The reaction Si-H* + Si2Cl6 → Si-Cl* + SiH(SiCl3)Cl2 (ligand's swap with surface hydrogen; SiCl3 = trichlorosilyl) on H/Si(100)-(2×1) with one H at each end of every dimer (1.18 nm² cell) was studied in transition-state theory on HSE06-D3(BJ)//r2SCAN+rVV10 (remark: not checked against measurements), where its log10 of the reaction rate per free site (s⁻¹) from the gas phase at 1 Torr and 100 °C equals -11.5, its log10 of the reaction rate per free site (s⁻¹) from the gas phase at 1 Torr and 200 °C equals -9.0, its log10 of the reaction rate per free site (s⁻¹) from the gas phase at 1 Torr and 300 °C equals -7.3, its log10 of the reaction rate per free site (s⁻¹) from the gas phase at 1 Torr and 400 °C equals -6.1, its common logarithm of the rate coefficient in s⁻¹ for reaction from the adsorbed state at T = 100 °C equals -7.7 and its common logarithm of the rate coefficient in s⁻¹ for reaction from the adsorbed state at T = 200 °C equals -3.3.
The reaction H2(g) + Cl* → H* + HCl(g) (exchange with a surface group; the two bonds swap partners) at a surface Ge atom on Ge(111) surface covered with adsorbed chlorine (1.25 nm² cell) was studied in transition-state theory on HSE06-D3(BJ)//r2SCAN+rVV10 with a ωB97M-V cluster correction (remark: not checked against measurements), where its log10 of the reaction rate per free site in s⁻¹ from the gas at 1 Torr and 300 °C equals -15.9, its log10 of the reaction rate per free site in s⁻¹ from the gas at 1 Torr and 400 °C equals -13.0 and its log10 of the reaction rate per free site in s⁻¹ from the gas at 1 Torr and 500 °C equals -10.8.
Within transition-state theory on rev-vdW-DF2//r2SCAN+rVV10, the etch step (*O)2(*S)SiF + HF(g) → (*O)(*S)SiF2 + *OH (HF breaking the Si-O back bond; S in place of one of the site's O neighbours) on hydroxylated α-cristobalite SiO2(101) with 4.9 single silanols per nm² (1.63 nm² cell) (remark: r2SCAN+rVV10 missed its lab check on barriers) is found to have a log10 of the reaction rate per free site (s⁻¹) from the gas at 1 Torr and 250 °C of -6.4, a log10 of the reaction rate per free site (s⁻¹) from the gas at 1 Torr and 600 °C of -2.8, a log10 of the unimolecular rate constant in s⁻¹ at 25 °C, adsorbed state to transition state of -13.1, a log10 of the unimolecular rate constant in s⁻¹ at 250 °C, adsorbed state to transition state of -2.1 and a log10 of the unimolecular rate constant in s⁻¹ at 600 °C, adsorbed state to transition state of 3.8.
The reaction NH2(g) + H* → NH3(g) (abstraction by a radical) at a surface C atom at a step's edge on bilayer-stepped 4H-SiC(0001):H surface (2.62 nm² cell) was studied in transition-state theory on rev-vdW-DF2//r2SCAN+rVV10 (remark: r2SCAN+rVV10 missed its lab check on barriers), where its log10 of the reaction rate per free site in s⁻¹ from the gas at 1 Torr and 1100 °C equals 4.0, its log10 of the reaction rate per free site in s⁻¹ from the gas at 1 Torr and 1350 °C equals 4.1 and its log10 of the reaction rate per free site in s⁻¹ from the gas at 1 Torr and 1600 °C equals 4.1.
Within transition-state theory on HSE06-D3(BJ)//r2SCAN+rVV10, the reaction Al(CH3)3(g) + H* → Al(CH3)2* + CH4(g) (exchange with a surface group; the molecule's C atom bonds to the surface group's H atom, and the rest of the molecule stays on the surface) at a surface N atom on H-passivated GaN(000-1) (H on three top atoms in four, 1.05 nm² cell) (remark: not checked against measurements) is found to have a log10 of the reaction rate per free site in s⁻¹ from the gas at 1 Torr and 700 °C of 4.5, a log10 of the reaction rate per free site in s⁻¹ from the gas at 1 Torr and 900 °C of 3.7, a log10 of the reaction rate per free site in s⁻¹ from the gas at 1 Torr and 1100 °C of 3.1, a log10 of the rate coefficient in s⁻¹ for crossing the barrier out of the adsorbed state at 700 °C of 6.2, a log10 of the rate coefficient in s⁻¹ for crossing the barrier out of the adsorbed state at 900 °C of 7.4 and a log10 of the rate coefficient in s⁻¹ for crossing the barrier out of the adsorbed state at 1100 °C of 8.3.
The etch step CCl4(g) → CCl3 (on 3 Cu) + Cl (on 3 Cu), where the CCl3 is held only through its Cl, with no bond from its C to the surface (CCl4 breaking its C-Cl bond) on adsorbate-free Cu(111) (0.88 nm² cell) was studied in transition-state theory on rev-vdW-DF2//r2SCAN+rVV10 (remark: not checked against measurements), where its log10 of the reaction rate per free site (s⁻¹) from the gas at 1 Torr and 250 °C equals 4.5, its log10 of the reaction rate per free site (s⁻¹) from the gas at 1 Torr and 600 °C equals 3.9, its log10 of the unimolecular rate constant in s⁻¹ at 25 °C, adsorbed state to transition state equals 11.3, its log10 of the unimolecular rate constant in s⁻¹ at 250 °C, adsorbed state to transition state equals 11.9 and its log10 of the unimolecular rate constant in s⁻¹ at 600 °C, adsorbed state to transition state equals 12.3.
The reaction SiH2Cl2(g) → SiHCl2* + H* (dissociative adsorption) at the two atoms of one dimer (bare Ge and bare Ge) on clean Si0.5Ge0.5(001)-(2×1) strained to Si (−2.0%) (2.36 nm² cell) was studied in transition-state theory on rev-vdW-DF2//r2SCAN+rVV10 (remark: r2SCAN+rVV10 missed its lab check on barriers; one random arrangement of the alloy), where its log10 of the reaction rate per free site in s⁻¹ from the gas at 1 Torr and 400 °C equals -1.4, its log10 of the reaction rate per free site in s⁻¹ from the gas at 1 Torr and 600 °C equals -0.7, its log10 of the reaction rate per free site in s⁻¹ from the gas at 1 Torr and 800 °C equals -0.3, its log10 of the reaction rate per free site in s⁻¹ from the gas at 1 Torr and 1000 °C equals 0.1, its log10 of the rate coefficient in s⁻¹ for crossing the barrier out of the adsorbed state at 400 °C equals 7.1 and its log10 of the rate coefficient in s⁻¹ for crossing the barrier out of the adsorbed state at 600 °C equals 8.2.
The reaction OH* + MeSO3H → O3SMe* + H2O (surface group's replacement) on hydroxylated rutile SnO2(110), with 4.7 terminal OH and 4.7 bridging OH per nm² (1.29 nm² cell) was studied in transition-state theory on rev-vdW-DF2//r2SCAN+rVV10 (remark: not checked against measurements; sensitive to the slab's thickness), where its log10 of the reaction rate per free site in s⁻¹ from the gas at 1 Torr and 100 °C equals 2.0, its log10 of the reaction rate per free site in s⁻¹ from the gas at 1 Torr and 200 °C equals 1.5, its log10 of the reaction rate per free site in s⁻¹ from the gas at 1 Torr and 300 °C equals 1.2, its log10 of the reaction rate per free site in s⁻¹ from the gas at 1 Torr and 400 °C equals 1.0, its log10 k (s⁻¹) for barrier crossing starting from an intermediate, 100 °C equals 4.2 and its log10 k (s⁻¹) for barrier crossing starting from an intermediate, 200 °C equals 6.0.
The etch step (*N)ZrF3 + HF(g) → *NH + ZrF4(g) (HF breaking the last Zr-N back bond; once the site has reacted with 2 HF; Zr in place of the reacting Si atom; the site also has a dative bond to *NH2) on (0001) surface of β-Si3N4 terminated by NH2 (6.0 nm⁻²) and NH (6.0 nm⁻²) (1.50 nm² cell) was studied in transition-state theory on HSE06-D3(BJ)//r2SCAN+rVV10 (remark: r2SCAN+rVV10 missed its lab check on barriers; the products lie above the transition state), where its log10 of the reaction rate per free site in s⁻¹ from the gas phase at 1 Torr and 250 °C equals -1.3 and its log10 of the reaction rate per free site in s⁻¹ from the gas phase at 1 Torr and 600 °C equals 0.2.
The reaction Ge2H6(g) → GeH3* + GeH3* (dissociative adsorption; GeH3 goes to the Si atom and GeH3 to the As atom) at the two atoms of one dimer (bare Si and bare As) on otherwise H-terminated Si(001)-(2×1) (2.36 nm² cell) was studied in transition-state theory on HSE06-D3(BJ)//r2SCAN+rVV10 with a ωB97M-V cluster correction (remark: r2SCAN+rVV10 missed its lab check on barriers), where its log10 of the reaction rate per free site in s⁻¹ from the gas at 1 Torr and 400 °C equals 0.1, its log10 of the reaction rate per free site in s⁻¹ from the gas at 1 Torr and 600 °C equals 0.7, its log10 of the reaction rate per free site in s⁻¹ from the gas at 1 Torr and 800 °C equals 1.0, its log10 of the reaction rate per free site in s⁻¹ from the gas at 1 Torr and 1000 °C equals 1.3, its log10 of the rate coefficient in s⁻¹ for crossing the barrier out of the adsorbed state at 400 °C equals 7.1 and its log10 of the rate coefficient in s⁻¹ for crossing the barrier out of the adsorbed state at 600 °C equals 8.3.
The ligand transfer F* + SiCl(CH3)3 → Cl* + SiF(CH3)3, which hands Cl to the added Al atom (originally bonded to 5 F) on α-AlF3(01-12) with one added AlF3 unit (1.92 nm² cell) was studied in transition-state theory on HSE06-D3(BJ)//r2SCAN+rVV10 (remark: r2SCAN+rVV10 missed its lab check on barriers; the barrier may be largely the molecule's release from another site), where its log10 of the reaction rate per free site (s⁻¹) from the gas at 1 Torr and 150 °C equals -9.2, its log10 of the reaction rate per free site (s⁻¹) from the gas at 1 Torr and 250 °C equals -7.3, its log10 of the reaction rate per free site (s⁻¹) from the gas at 1 Torr and 350 °C equals -6.0, its log10 of the unimolecular rate constant in s⁻¹ at 150 °C, adsorbed state to transition state equals -8.9, its log10 of the unimolecular rate constant in s⁻¹ at 250 °C, adsorbed state to transition state equals -4.8 and its log10 of the unimolecular rate constant in s⁻¹ at 350 °C, adsorbed state to transition state equals -1.9.
The ligand transfer Cl* + CH3COOH → CH3COO* + HCl, which hands CH3COO to a top Hf atom (originally bonded to 4 O and 3 Cl) on chlorinated monoclinic HfO2(-111), with 9.2 Cl per nm² (1.31 nm² cell) was studied in transition-state theory on r2SCAN+rVV10 (remark: this method missed its lab check on barriers; includes the strain of a crowded layer), where its log10 of the reaction rate per free site (s⁻¹) from the gas at 1 Torr and 150 °C equals -7.2, its log10 of the reaction rate per free site (s⁻¹) from the gas at 1 Torr and 250 °C equals -5.9, its log10 of the reaction rate per free site (s⁻¹) from the gas at 1 Torr and 350 °C equals -4.9, its log10 of the unimolecular rate constant in s⁻¹ at 150 °C, adsorbed state to transition state equals -2.0, its log10 of the unimolecular rate constant in s⁻¹ at 250 °C, adsorbed state to transition state equals 0.8 and its log10 of the unimolecular rate constant in s⁻¹ at 350 °C, adsorbed state to transition state equals 2.6.
The etch step CCl4(g) → CCl3 (near the surface, with no covalent bond to it) + Cl (on 1 Co and 1 Si) (CCl4 breaking its C-Cl bond) on adsorbate-free CoSi2 (111) facet ending in a Si–Co–Si sandwich (1.10 nm² cell) was studied in transition-state theory on rev-vdW-DF2//r2SCAN+rVV10 (remark: not checked against measurements; the path was followed in a higher electronic state), where its log10 of the reaction rate per free site (s⁻¹) from the gas at 1 Torr and 25 °C equals 4.2, its log10 of the reaction rate per free site (s⁻¹) from the gas at 1 Torr and 250 °C equals 3.2, its log10 of the reaction rate per free site (s⁻¹) from the gas at 1 Torr and 600 °C equals 2.9, its log10 of the unimolecular rate constant in s⁻¹ at 25 °C, adsorbed state to transition state equals 9.5, its log10 of the unimolecular rate constant in s⁻¹ at 250 °C, adsorbed state to transition state equals 10.7 and its log10 of the unimolecular rate constant in s⁻¹ at 600 °C, adsorbed state to transition state equals 11.4.
Within transition-state theory on HSE06-D3(BJ)//r2SCAN+rVV10, the ligand transfer F* + HCOOH → HCOO* + HF, which hands HCOO to a top Ga atom (originally bonded to 3 F and 2 O) on F-terminated β-Ga2O3(010) (11.6 F/nm²) (1.37 nm² cell) (remark: r2SCAN+rVV10 missed its lab check on barriers; a lower path may exist; the barrier may be largely the molecule's release from another site; the saddle may be that of another motion; the surface is metastable, as it has a lower form) is found to have a log10 of the reaction rate per free site (s⁻¹) from the gas at 1 Torr and 350 °C of 4.1, a log10 of the unimolecular rate constant in s⁻¹ at 150 °C, adsorbed state to transition state of 1.0, a log10 of the unimolecular rate constant in s⁻¹ at 250 °C, adsorbed state to transition state of 3.3 and a log10 of the unimolecular rate constant in s⁻¹ at 350 °C, adsorbed state to transition state of 4.8.